Simulation summary

Ga2Ni3S2 [R-3m]; r2SCAN; elastic modulus c11 148 GPa; elastic modulus c12 68.5 GPa; elastic modulus c13 64.2 GPa; elastic modulus c33 162 GPa; elastic modulus c44 52.1 GPa; elastic modulus c14 -21.4 GPa